| Formula | Symmetry | System | Method | Calculated band gap [eV] | measured |
|---|---|---|---|---|---|
| N6Nb5Ta | P-62m | - | HSE | 0.00 | - |
| TeSeO6 | R-3 | +2.4% uniaxial strain along [0001], other dimensions held | evGW0@r²SCAN | 2.63 | - |
| Br4CdI2InTl | C2 | - | HSE | 3.10 | - |
| CsGaTe2 | C2 | - | DD-PBE0 | 3.02 | - |
| BaBi2S4 | Cmcm | lattice fixed to that of SrBi2S4 | HSE | 1.46 | - |
| AlAs2Ga2N | P3m1 | lattice fixed to that of In2AlNAs2 | HSE | 0.00 | - |
| BeSe3Te2Zn4 | Imm2 | - | HSE | 2.21 | - |
| Al7P4Sb3 | R3 | - | DD-r²SCANH | 2.09 | - |
| LaO6PtSb | P312 | - | GGA-PBEsol | 2.38 | - |
| Ag3InCu2Sn2 | Amm2 | - | GGA-PBEsol | 0.00 | - |
| Hg3S2Se | Pmn21 | - | AM05 | 0.00 | - |
| CsI6LaLiNa | R3 | - | TASK | 3.83 | - |
| Mg5S4Te | I-4m2 | +2.25% biaxial strain in the (001) plane | mBEEF | 2.86 | - |
| ordered Ga0.875Al0.125As0.875Sb0.125 | R3m | - | HSE | 0.54 | - |
| MoN2Ta | Pmma | - | GGA-PBEsol | 0.00 | - |
| BaMgSr4 | P4/mmm | - | GGA-PBEsol | 0.00 | - |
| Sn2SSe3 | P-1 | - | HSEsol | 1.02 | - |
| AlGa2NP2 | Imm2 | (001) in-plane biaxial strain of -2% | HSE | 0.99 | - |
| strontium hexafluoroplumbate(IV) | R-3 | - | HSE | 6.06 | - |
| ordered In0.6Ga0.2Al0.2As | R3m | - | HSE | 0.62 | - |
| Fr2I5Na3 | C2/m | - | HSE | 4.31 | - |
| InS4Sb | P2/m | uniaxial strain ε = -0.5% along [010] | optPBE-vdW | 0.23 | - |
| Fe3PbGe2 | P-6m2 | - | HSE | 0.00 | - |
| KSeAsS | Cc | - | evGW0@r²SCAN | 3.00 | - |
| Al2TeSe4 | I4/m | at 0.5 GPa | DD-PBE0 | 2.10 | - |
| Mg2ScIn | P4/mmm | - | MVS | 0.00 | - |
| ordered Ga0.25In0.75P0.25As0.75 | Pmm2 | - | HISS | 1.12 | - |
| CaF8Hg3 | Pm-3m | - | GGA-PBEsol | 1.65 | - |
| AuLaSe2 | C2/m | (001) in-plane biaxial strain of -3% | HSE | 1.65 | - |
| chalcopyrite copper aluminum selenide | - | (100) in-plane biaxial strain of +2% | optB86b-vdW | 0.95 | unstrained CuAlSe2 (I-42d): band gap = 2.67 eV (direct) |
| BaO3Ta | Pm-3m | lattice fixed to that of BaScO3 | HSE03+SOC | 0.00 | - |
| CuAgCoBr4 | I-4 | - | HSE | 3.09 | - |